Calculated properties

Formula  Space group  Case  Method  Result
ordered Hf$_{0.5}$Ti$_{0.5}$B$_{2}$  P6/mmm, no. 191  Nb$_{\mathrm{Ti}}$, substitution level 1/4  LAK  N(E) within ~0.4 eV of E$_{F}$ 0.155 states/eV per atom
FeCoNi  Imm2, no. 44  -  r²SCAN  N(E) within ~0.4 eV of E$_{F}$ 0.815 states/eV per atom; spin polarization around the Fermi energy -66.80 %; maximum site-projected spin moment 2.775 μ_B